Crystal, Symmetry, Method, Remark, Bulk modulus B [GPa]
HfCuNi₃Zn, "R3m, #160", PET-OMat-S (machine-learned potential), -, 157
AuCu₄In, "F4̄3m, #216", PBEsol, -, 140
CuGaSn, "F4̄3m, #216", PET-OMAD-S (machine-learned potential), -, 73
HfZr2NbN4, Pmmm, PBEsol, -, 287
IBrCl₂, "P1̄, #2", MACE-MPA-0+D3(BJ) (machine-learned potential), doubtful: it relaxed to a cell whose proportions differ from the given one's by over 8%, 8
Zr3HfN2, Amm2, PET-MAD-S 1.6 (machine-learned potential), -, 162
Al₃GaS₃Se₃, "R3, #146", PBEsol, -, 88
Y₂PtAl₃, "R3̄m, #166", MACE-MPA-0 (machine-learned potential), -, 93